Simulation summary

compound & symmetry & system & functional & result \\
\hline
wurtzite gallium nitride & P6_3mc & N-site P next to Ga-site Mn, charge +1, spin 3/2, about Cs symmetry, nucleus: Ga with 4 N at 1.93 to 1.95 Å, 3.29 Å from the atom with the most spin, mean of 2 alike & r2SCAN on HSE06 geometries & ⁶⁹Ga quadrupolar coupling constant CQ 6.67 MHz; N↑ − N↓ in the atom's Voronoi cell 0.012 electrons \\
beta-gallium oxide & - & Ga-site Zr next to Ga-site Be, charge +1, spin 1/2, on the Ga site with 4 O at a mean 1.84 Å and the Ga site with 6 O at a mean 2.00 Å, about C1 symmetry, nucleus: Ga with 4 O at 1.83 to 1.88 Å, 3.35 Å from the atom with the most spin & HSE06 & ⁶⁹Ga quadrupolar coupling constant CQ 21.8 MHz; EFG asymmetry parameter η 0.21; N↑ − N↓ in the atom's Voronoi cell 0.000 electrons \\